Within r²SCAN+U+rVV10, V3TeBr4Cl3 (P1) is found to have a formation energy of -1.07 eV/atom.